First-principles data

Pb6HgTe7 in I4/mmm
functional: MACE-MPA-0 (machine-learned potential)
C44: 11.78 GPa
ν<sub>H</sub>: 0.303
polycrystalline longitudinal sound velocity: 2.758 km s⁻¹
polycrystalline shear wave velocity: 1.465 km s⁻¹
elastic-constant Debye temperature T<sub>D</sub>: 149.5 K

Sr<sub>2</sub>LaTaSe<sub>6</sub> in R-3
functional: PET-OMat-S (machine-learned potential)
C44: 23.46 GPa
ν<sub>H</sub>: 0.322
polycrystalline longitudinal sound velocity: 3.730 km s⁻¹
polycrystalline shear wave velocity: 1.911 km s⁻¹
elastic-constant Debye temperature T<sub>D</sub>: 204.0 K

SnGe<sub>4</sub>C in I-4m2
functional: hybrid DFT (HSE06)
remark: doubtful: the cell is unstable against strain in DFT
C44: 58.99 GPa
ν<sub>H</sub>: 0.254
Vickers hardness predicted by an empirical model: 7.314 GPa
polycrystalline longitudinal sound velocity: 5.082 km s⁻¹
polycrystalline shear wave velocity: 2.919 km s⁻¹
elastic-constant Debye temperature T<sub>D</sub>: 352.7 K

IrPd in P4/mmm
functional: PET-OMat-S (machine-learned potential)
C44: 154.3 GPa
ν<sub>H</sub>: 0.297
polycrystalline longitudinal sound velocity: 4.918 km s⁻¹
polycrystalline shear wave velocity: 2.645 km s⁻¹
elastic-constant Debye temperature T<sub>D</sub>: 358.3 K

Pb5Sn2S5Se2 in R3m
functional: MACE-MPA-0 (machine-learned potential)
C44: 31.49 GPa
ν<sub>H</sub>: 0.300
polycrystalline longitudinal sound velocity: 3.312 km s⁻¹
polycrystalline shear wave velocity: 1.769 km s⁻¹
elastic-constant Debye temperature T<sub>D</sub>: 195.2 K

YInS<sub>3</sub> in R3c
functional: DFT (PBEsol)
C44: 19.05 GPa
max. Γ phonon freq. (computed cell): 317.5 cm^-1
ν<sub>H</sub>: 0.375
polycrystalline longitudinal sound velocity: 4.877 km s⁻¹
polycrystalline shear wave velocity: 2.179 km s⁻¹
elastic-constant Debye temperature T<sub>D</sub>: 255.9 K

Ga<sub>4</sub>B<sub>2</sub>As<sub>5</sub>Sb in P3m1
functional: DFT (PBEsol)
C44: 42.16 GPa
ν<sub>H</sub>: 0.238
Vickers hardness predicted by an empirical model: 7.720 GPa
polycrystalline longitudinal sound velocity: 5.222 km s⁻¹
polycrystalline shear wave velocity: 3.063 km s⁻¹
elastic-constant Debye temperature T<sub>D</sub>: 371.0 K

Al4P2AsSb in I-4
functional: PET-OMAD-S (machine-learned potential)
C44: 49.38 GPa
ν<sub>H</sub>: 0.271
Vickers hardness predicted by an empirical model: 5.656 GPa
polycrystalline longitudinal sound velocity: 5.999 km s⁻¹
polycrystalline shear wave velocity: 3.360 km s⁻¹
elastic-constant Debye temperature T<sub>D</sub>: 391.9 K

Pd<sub>2</sub>CuSn<sub>4</sub> in R-3m
functional: MACE-MPA-0 (machine-learned potential)
C44: 22.43 GPa
ν<sub>H</sub>: 0.388
polycrystalline longitudinal sound velocity: 3.384 km s⁻¹
polycrystalline shear wave velocity: 1.446 km s⁻¹
elastic-constant Debye temperature T<sub>D</sub>: 174.7 K

Sc4AgZn in P4/mmm
functional: MACE-MPA-0 (machine-learned potential)
C44: 47.87 GPa
ν<sub>H</sub>: 0.272
polycrystalline longitudinal sound velocity: 4.479 km s⁻¹
polycrystalline shear wave velocity: 2.506 km s⁻¹
elastic-constant Debye temperature T<sub>D</sub>: 298.1 K

PtNiGa in P6<sub>3</sub>/mmc
functional: DFT (PBEsol)
C44: 55.51 GPa
ν<sub>H</sub>: 0.344
polycrystalline longitudinal sound velocity: 4.790 km s⁻¹
polycrystalline shear wave velocity: 2.336 km s⁻¹
elastic-constant Debye temperature T<sub>D</sub>: 332.2 K

YIn6GaN8 in P3m1
functional: PET-OMAD-S (machine-learned potential)
C44: 25.04 GPa
ν<sub>H</sub>: 0.366
polycrystalline longitudinal sound velocity: 5.256 km s⁻¹
polycrystalline shear wave velocity: 2.413 km s⁻¹
elastic-constant Debye temperature T<sub>D</sub>: 326.1 K

Zr<sub>2</sub>Ni<sub>4</sub>ZnAl in P-3m1
functional: PET-OMat-S (machine-learned potential)
C44: 50.35 GPa
ν<sub>H</sub>: 0.333
polycrystalline longitudinal sound velocity: 5.485 km s⁻¹
polycrystalline shear wave velocity: 2.742 km s⁻¹
elastic-constant Debye temperature T<sub>D</sub>: 374.5 K

Al<sub>2</sub>Se<sub>2</sub>Te in I4<sub>1</sub>md
functional: PET-OMAD-S (machine-learned potential)
C44: 19.37 GPa
ν<sub>H</sub>: 0.211
polycrystalline longitudinal sound velocity: 3.426 km s⁻¹
polycrystalline shear wave velocity: 2.074 km s⁻¹
elastic-constant Debye temperature T<sub>D</sub>: 224.7 K

ordered In<sub>0.6</sub>Ga<sub>0.2</sub>Al<sub>0.2</sub>N in R3m
functional: DFT (PBEsol)
C44: 52.70 GPa
ν<sub>H</sub>: 0.315
Vickers hardness predicted by an empirical model: 9.737 GPa
polycrystalline longitudinal sound velocity: 6.190 km s⁻¹
polycrystalline shear wave velocity: 3.218 km s⁻¹
elastic-constant Debye temperature T<sub>D</sub>: 448.8 K

SrPdSb in P-6m2
functional: MACE-MPA-0 (machine-learned potential)
C44: 26.84 GPa
ν<sub>H</sub>: 0.290
polycrystalline longitudinal sound velocity: 3.544 km s⁻¹
polycrystalline shear wave velocity: 1.929 km s⁻¹
elastic-constant Debye temperature T<sub>D</sub>: 212.8 K